Simulation summary

At the r2SCAN meta-GGA level, Nb₈Co₂PdSb₄ [I4̄2m] shows an average net Bader charge per Nb atom of 0.74 e, an average net Bader charge per Co atom of -0.98 e, an average net Bader charge per Pd atom of -0.53 e and an average net Bader charge per Sb atom of -0.86 e.

According to HSE06 hybrid DFT, ZnInCrS₄ [Imma] has a theoretical band gap of 2.36 eV.

According to r²SCAN+rVV10, Ba₅Bi₃O [I4/mcm] has a m* of holes parallel to the (001) plane of 0.69 m₀ and a hole eff. mass (c direction) of 18 m₀.

At the r2SCAN meta-GGA level, Ta₂Mo [Cmcm] shows a Fermi-level density of states g(EF) in the presence of SOC of 0.77 per eV per atom.

At the r2SCAN meta-GGA level, anatase-type SnO₂ [I4₁/amd] shows a m* of holes parallel to the (001) plane of 3.1 m₀ and a hole eff. mass (c direction) of 9.8 m₀.

According to r2SCAN meta-GGA, ScFe₄Zn₈ [I4/mmm] has a formation energy of -0.06 eV/atom.

According to r²SCAN+U, NiCrO₄ [C2/m] has a formation energy of -1.54 eV/atom.

At the r2SCAN meta-GGA level, Pd3Zn [P63/mmc] shows a volume per atom of 14.6 Å³ per atom.

According to HSE06 hybrid DFT, Cs₂TaBr₄F₂ [C2/m] has a theoretical band gap of 2.53 eV.

At the r2SCAN meta-GGA level, PuOsH₅ [Cmcm] shows a VB1–VB2 splitting in the spin channel of the VBM of 0.00 eV.

At the r2SCAN meta-GGA level, Ce₂Fe₁₇H₃ [R3̄m] shows a formation energy of -0.03 eV/atom.

At the r2SCAN meta-GGA level, Sc₂Mg₂Ag₂CdTl [P4̄m2] shows a magnitude of e²qQ/h at the Mg site of 0.876 MHz and a frequency of the uppermost Mg NQR line of 0.234 MHz.

At the r²SCAN+rVV10 level, RbPuSnCl₆ [P312] shows a m(Pu) of 4.71 μ_B.

At the r2SCAN meta-GGA level, Cr2Pd5Pt5 [C2/m] shows a volume per atom of 14.8 Å³ per atom.

At the r²SCAN + SOC level, NaSnBr₃ [Cmc2₁] shows a spin splitting of the valence band of 42 meV, a CB spin splitting of 19 meV and a coefficient α of the linear-in-k spin splitting in the conduction band of 0.17 eV Å.

According to HSE06 hybrid DFT, SnMo(PO₄)₂ [C2/m] has a theoretical band gap of 1.92 eV.

At the r²SCAN+rVV10 level, TlCrP2Se7 [C2] shows an average spin moment ms per Cr site including the moments it induces of 3 μ_B.

At the r2SCAN meta-GGA level, Na2Mg2IO6 [C2/m] shows a m(I) of 0.11 μ_B.

At the r²SCAN+rVV10 level, Rb₄La₃UTe₈ [R3̄m] shows a formation energy relative to the convex hull of 0.0 meV atom⁻¹, a cohesive energy per atom of 4.25 eV/atom, a mass density of 5.22 g/cm^3 and a heat of formation with spin-orbit effects included of -1.604 eV/atom.

At the r2SCAN meta-GGA level, Co2GaGe [P4/mmm] shows a number of electrons in occupied 3d states per Co atom of 8.0, an occupied Co 3d band center relative to the Fermi level of -1.95 eV, a number of electrons in occupied 4s states per Ga atom of 1.1, an occupied Ga 4s band center relative to the Fermi level of -7.95 eV, a number of electrons in occupied 4p states per Ga atom of 2.3 and an occupied Ga 4p band center relative to the Fermi level of -4.97 eV.

At the r²SCAN+rVV10 level, ZnC [P-3m1] shows a closest C–C contact distance of 1.43 angstrom and a closest Zn–Zn contact distance of 2.48 angstrom.

According to r2SCAN meta-GGA, SrCu₃Si [P4/nmm] has an imaginary part of the dielectric constant due to interband transitions at 0.5 eV of 12, an imaginary part of the dielectric constant due to interband transitions at 0.75 eV of 7.8, an imaginary part of the dielectric constant due to interband transitions at 1 eV of 15, an imaginary part of the dielectric constant due to interband transitions at 1.25 eV of 20, an imaginary part of the dielectric constant due to interband transitions at 1.5 eV of 22 and an imaginary part of the dielectric constant due to interband transitions at 2 eV of 15.

According to r²SCAN + SOC, Ca₂Te₃O₈ [C2/c] has a spin splitting of the valence band of 0.00 meV, a spin-splitting coefficient αVB of 0.00 eV Å, a CB spin splitting of 0.00 meV and a coefficient α of the linear-in-k spin splitting in the conduction band of 0.00 eV Å.

At the r²SCAN+rVV10 shifted to the HSE06 gap level, Cd2AuGaTe4 [I-42m] shows a theoretical energy difference ΔE (absorption onset minus band gap) of 0.12 eV, a lowest photon energy with direct absorption coefficient α_dir ≥ 10 μm⁻¹ of 2.11 eV, a linear absorption coefficient (direct transitions, 589 nm) of 9.8 per μm and a η_max of an ideal 0.5 μm thick solar cell (direct transitions only) of 26.4 %.

At the r2SCAN meta-GGA level, Mg₂FeH₆ [Fm3̄m] shows an electron effective mass of 0.91 m₀.

According to r2SCAN meta-GGA, Y6C2O3N [C2/m] (remark: metallic, and in good metals electrons carry most of the heat) has a Pugh's ratio B/G of 1.40, a longitudinal wave speed cL of 7.09 km/s, a transverse sound velocity of 4.29 km/s, an average sound velocity of 4.74 km/s, a ΘD of 573 K and a κL,min of 1.4 W/m-K.

At the r²SCAN+rVV10 level, Ba4As2O [Cmce] shows an energy spacing of the two uppermost valence bands of 0.03 eV.

According to r2SCAN meta-GGA, NbRuCuSn [F-43m] has an electron effective mass of 0.43 m₀.

At the r²SCAN+rVV10 level, C₁₆H₁₄CdN₂O₆ [C2/c] shows an energy spacing of the two uppermost valence bands of 0.28 eV.

According to HSE06 hybrid DFT, Mg₃(PO₄)₂·8H₂O [C2/m] has a theoretical Eg^dir of 7.08 eV and a theoretical Eg^SOC of 7.08 eV.

According to r2SCAN meta-GGA, Sc₄AsSe₃ [Cmmm] has an imaginary part of the dielectric constant due to interband transitions at 3 eV of 4.8 and an imaginary part of the dielectric constant due to interband transitions at 5 eV of 9.4.

At the r²SCAN+rVV10 level, CuPtS4 [C2/c] shows a Fermi-level density of states g(EF) in the presence of SOC of 0.22 per eV per atom and an atomisation energy per atom including spin-orbit effects of 3.83 eV/atom.